amorphous HfO2 bearing 6.7 fluorine atoms per square nanometer, surface Hf atom (bonded to 3 O and 3 F, and to As of the adsorbate; 2.7 Å below the adsorbate-free surface's top heavy atom) beside intact adsorbed AsH3, coverage 0.84 per nm² / HSE06 ΔSCF on r2SCAN+rVV10 geometries (remark: its lab check passed, but had no case like this; one small patch, and a learned potential made the glass; the surface is metastable, as it has a lower form; its calibration, in a metal, may not carry over; a bond of the surface opens; less sure for a transition metal in a compound) / BE(Hf 4f7/2) relative to E_vac of the surface prior to adsorption (single-line experimental calibration): 22.52 eV